Computed values

| compound | symmetry | case | functional | remark | result |
|---|---|---|---|---|---|
| Ca₂Pt₃CuAs₄ | C222, no. 21 | As-site Pb (Pb_As) (site 2 of 3), 1-in-12 replacement | HISS | - | average DOS within approximately ±0.4 eV of the Fermi level 0.291 states/eV per atom |
| L12 ScIr₃ | - | neutral Sc-on-Ir antisite (Sc_Ir), cell size N_atoms = 32 | r2SCAN | - | average DOS within approximately ±0.4 eV of the Fermi level 0.863 states/eV per atom |
| 1T-PdSe₂ | P3̄m1, no. 164 | Pd-site Ni (Ni_Pd), 1-in-9 replacement | rVV10 | - | average DOS within approximately ±0.4 eV of the Fermi level 0.444 states/eV per atom |
| Ti6Ga2N | P4/mmm | neutral N vacancy, 36-atom cell | rev-vdW-DF2 | - | average DOS within approximately ±0.4 eV of the Fermi level 1.109 states/eV per atom |
| Y₂MnPt₃Al₄ | C222, no. 21 | Al-site Tl (Tl_Al) (site 2 of 3), 1-in-12 replacement | PBEsol | - | average DOS within approximately ±0.4 eV of the Fermi level 0.619 states/eV per atom; DOS spin polarization near E_F -12.18 %; total magnetization of the cell 7.205 Bohr magnetons; maximum local spin moment 2.718 Bohr magnetons |
| Y₈Bi₃SbTe₄ | R3̄m, no. 166 | neutral interstitial B atom (Bᵢ), cell size N_atoms = 32 | r2SCAN | - | average DOS within approximately ±0.4 eV of the Fermi level 0.385 states/eV per atom |
| W2TiSi2C5 | R3m | Ge substituting for C (site 3 of 5), 1 in 20 | HISS | - | average DOS within approximately ±0.4 eV of the Fermi level 0.263 states/eV per atom |
| ordered W₀.₁₈₇₅Mo₀.₈₁₂₅ | Amm2, no. 38 | neutral Mo-site vacancy (V_Mo) (site 2 of 7), cell size N_atoms = 32 | HSE06 | doubtful | average DOS within approximately ±0.4 eV of the Fermi level 0.438 states/eV per atom |
| Mg2Sc2Ir4B | I4/mmm | Cd substituting for Mg, 1 in 8 | r2SCAN | - | average DOS within approximately ±0.4 eV of the Fermi level 0.262 states/eV per atom |
| CaCu2Al2 | I4/mmm | neutral Al vacancy (4-fold site), 30-atom cell | r2SCAN | - | average DOS within approximately ±0.4 eV of the Fermi level 0.461 states/eV per atom |
| Pt₂Cu₃ | P4₂/m, no. 84 | neutral Cu-site vacancy (V_Cu) (next to 6 Cu and 6 Pt), cell size N_atoms = 40 | r2SCAN | - | average DOS within approximately ±0.4 eV of the Fermi level 0.626 states/eV per atom |
| TiPd₆In | P4/mmm, no. 123 | Ti-site Nb (Nb_Ti), 1-in-4 replacement | r2SCAN+rVV10 | - | average DOS within approximately ±0.4 eV of the Fermi level 0.365 states/eV per atom |
| MnCo2Al | Fm-3m | Si substituting for Al, 1 in 8 | r2SCAN+rVV10 | - | average DOS within approximately ±0.4 eV of the Fermi level 0.612 states/eV per atom; DOS spin polarization near E_F 36.65 %; total magnetization of the cell 33.58 Bohr magnetons; maximum local spin moment 3.034 Bohr magnetons |
| MgSc4PdCu2 | R-3m | - | PBEsol | - | average DOS within approximately ±0.4 eV of the Fermi level 0.848 states/eV per atom |
| Sc5Si2Bi | Fmmm | Sb substituting for Si, 1 in 8 | r2SCAN+SOC | - | average DOS within approximately ±0.4 eV of the Fermi level 1.044 states/eV per atom |
| ordered Mg₁.₅Zn₁.₅La | R3m, no. 160 | neutral La-on-Mg antisite (La_Mg) (next to 4 La, 4 Mg and 6 Zn), cell size N_atoms = 32 | r2SCAN+SOC | - | average DOS within approximately ±0.4 eV of the Fermi level 0.467 states/eV per atom |
| Zr₁₀Ti₂PdIn₃ | P4mm, no. 99 | intermediate defect pair | HSEsol | - | average DOS within approximately ±0.4 eV of the Fermi level 0.856 states/eV per atom |
| Ti₄Cu₂Al₃Pt | Amm2, no. 38 | - | PBEsol | - | average DOS within approximately ±0.4 eV of the Fermi level 0.872 states/eV per atom; DOS spin polarization near E_F -0.67 %; maximum local spin moment 0.312 Bohr magnetons; mixing energy relative to Ti₂CuAl₂ and Ti₂CuPt₂ in the I4mm structure -26.36 meV per atom |
| CaCo₆Sb₄ | P6̄m2, no. 187 | neutral Co-site vacancy (V_Co) (11-fold site), cell size N_atoms = 33 | vdW-DF-cx | - | average DOS within approximately ±0.4 eV of the Fermi level 0.962 states/eV per atom; DOS spin polarization near E_F -14.98 %; total magnetization of the cell 4.47 Bohr magnetons; maximum local spin moment 0.654 Bohr magnetons |
| Ca₂PtGe₂ | C2/m, no. 12 | neutral Pt-site vacancy (V_Pt), cell size N_atoms = 30 | PBEsol | - | average DOS within approximately ±0.4 eV of the Fermi level 0.441 states/eV per atom |
| SrAgO2 | P4/mmm | - | r2SCAN+D3(BJ)-ATM | - | average DOS within approximately ±0.4 eV of the Fermi level 0.150 states/eV per atom |
| BaNiGe | Pnma, no. 62 | Ge-site Si (Si_Ge), 1-in-8 replacement | HSE06 | - | average DOS within approximately ±0.4 eV of the Fermi level 0.416 states/eV per atom |
| Ba₈AuAg₃ | R3̄m, no. 166 | neutral Ba-site vacancy (V_Ba) (next to 3 Ag), cell size N_atoms = 24 | r2SCAN+SOC | - | average DOS within approximately ±0.4 eV of the Fermi level 1.084 states/eV per atom |
| Ti2TaSi6 | C222 | neutral Si vacancy (10-fold site), 36-atom cell | PBEsol | - | average DOS within approximately ±0.4 eV of the Fermi level 0.406 states/eV per atom |